Pd4Cd3 (space group R-3) was studied in DFT-HSE06, where its formation energy per atom equals -0.54 eV atom⁻¹.
Within DFT-r2SCAN, Sc2MnPt9 (space group I4/mmm) (56% unlike-species pairs, I4/mmm ordering) is found to have a N(E) within ~0.4 eV of EF of 0.674 states/eV per atom, a spin polarization around the Fermi energy of 7.90 %, a maximum site-projected spin moment of 4.218 Bohr magnetons and an energy relative to the P4/mmm ordering of 1.992 meV/atom.
CaLaCu2Si4 (space group Amm2) was studied in DFT-r2SCAN, where its formation energy per atom equals -0.53 eV atom⁻¹.
ordered Mg0.5Hg0.5S0.75Se0.25 (space group R3m) was studied in DFT-r2SCAN, where its average volume per atom equals 25.1 Å³ per atom.
BSe (space group R-3m) (pressure: 4 GPa) was studied in r2SCAN+D4, where its average volume per atom equals 15.0 Å³ per atom.
Hf4IrZn3 (space group Pmmm) was studied in DFT-r2SCAN, where its bulk modulus equals 142 GPa.
SnGe2C (space group P3m1) was studied in r2SCAN+rVV10, where its N(E) within ~0.2 eV of EF equals 0.302 states/eV per atom.
Ir3B2 (space group Imma) (-1% [001] uniaxial strain) was studied in DFT-r2SCAN, where its N(E) within ~0.2 eV of EF equals 0.337 states/eV per atom, its strain-induced change in total energy equals 1.770 meV/atom and its uniaxial stress (tension positive) equals -4.623 GPa.
Within vdW-DF3-opt2, Ti3Co2Al3 (space group P-62m) is found to have a N(E) within ~0.2 eV of EF of 0.522 states/eV per atom.
ordered Hf0.5Zr0.5ZnGa2 (space group I4/mmm) was studied in BLYP, where its calculated band gap equals 0.00 eV.
Within PET-OMat-S (machine-learned potential), MnCo2Al (space group Pm-3m) is found to have a bulk modulus of 186 GPa.
BaSrLaTaO6 (space group Cm) (+3% uniaxial strain along [001]) was studied in DFT-HSE06 (remark: doubtful), where its directionally averaged hole effective mass (harmonic mean) equals 2.737 m_e.
Within PET-MAD-S 1.6 (machine-learned potential), HgSiSe (space group P3m1) (pressure: 2 GPa) (remark: doubtful: it relaxed to a cell whose proportions differ from the given one's by over 8%) is found to have an average volume per atom of 22.5 Å³ per atom.
SrMg3PbN4 (space group P1) (46% unlike-species pairs, Cm ordering) was studied in DFT-HSE06, where its unit-cell edge length a equals 12.14 Å, its b-axis lattice constant equals 3.486 Å, its lattice constant c equals 8.597 Å, its density equals 5.371 g/cc and its mean NN distance equals 2.143 Å.
Zn2GaMg (space group Pmma) was studied in DFT (LDA), where its N(E) within ~0.2 eV of EF equals 0.310 states/eV per atom.
Within DFT-PBEsol, MoSi2 (space group P4/mmm) is found to have a N(E) within ~0.2 eV of EF of 0.644 states/eV per atom and a ⟨vF⟩ of 3.230 10⁵ m/s.
CsRbH2 (space group P4/mmm) (-2.4% biaxial strain in the (110) plane) was studied in DFT-PBEsol (remark: without LO-TO splitting), where its highest Γ-point phonon frequency equals 737 1/cm.
LiTlO (space group Pmmn) was studied in DFT (LDA), where its calculated band gap equals 0.73 eV.
Within r2SCAN+rVV10, Ca2AlBiO6 (space group Fm-3m) is found to have a formation energy per atom of -2.48 eV atom⁻¹.
Mg2HgZnS4 (space group Cm) (+3% biaxial strain in the (010) plane, other dimensions held) was studied in DFT-HSE06, where its calculated band gap equals 2.16 eV.
SnSe2 (space group R3m) (at 0.5 GPa) was studied in vdW-DF-cx, where its calculated band gap equals 0.00 eV. In experiments on SnSe2 (CdI2 type, P-3m1) at ambient pressure, the band gap is 1.03 eV (single crystal, 77 K, indirect, forbidden transitions, phonon energy ignored, optical absorption edge).
Within DFT-PBEsol, C40 CrSi2 (-1% [0001] uniaxial strain) is found to have a lowest optical phonon frequency at Γ (imaginary shown as negative) of 205.4 1/cm.
Ni7Ge (space group P-6m2) (+1.2% biaxial strain in the (0001) plane) was studied in DFT-PBEsol, where its unit-cell edge length a equals 4.998 Å, its lattice constant c equals 4.007 Å, its density equals 9.263 g/cc, its mean NN distance equals 2.464 Å, its shortest center-to-vertex distance in the Ge coordination polyhedron equals 2.482 Å and its longest Ge–X distance (X = first-shell neighbor) equals 2.499 Å.
Within DFT-r2SCAN, Cr2Ru3Al (space group P4/mmm) (remark: doubtful: it includes the strain energy of another functional's geometry) is found to have a formation energy per atom of -0.16 eV atom⁻¹.